Calculated properties

| formula | symmetry | case | method | result |
|---|---|---|---|---|
| orthorhombic ZnGaSnSb3 | Imm2, #44 | - | r2SCAN | hyperbolic window width ΔE 0.00 eV; chroma C* 4; perceptual lightness L* 70; a* 1; b* value -4; solar absorption efficiency of a flat surface 57 % |
| MgBe2Te3 | Cmc21 | - | G0W0 with spin-orbit coupling | theoretical E_gap 3.51 eV |
| trigonal Sc2MoO6 | P321, #150 | temperature: 300 | Boltzmann equation in the hybrid HSE06 | mean phonon thermal conductivity at room temperature from Boltzmann transport with the HSE06 hybrid functional 2.85 W/(m K); lowest directional lattice thermal conductivity at room temperature from the Boltzmann transport equation with HSE06 2.84 W/(m K); ratio of largest to smallest principal lattice thermal conductivity at room temperature from the phonon Boltzmann equation at the HSE06 level 1.01; average fractional linewidth Γ/ω at room temperature from the HSE06 phonon BTE 4.41 %; κC/(κP + κC) at room temperature (phonon BTE, HSE06) 27.96 % |
| rhombohedral Ho3ScO6 | R-3, #148 | - | r2SCAN | modulus of rigidity 71 GPa; Young's modulus E 186 GPa |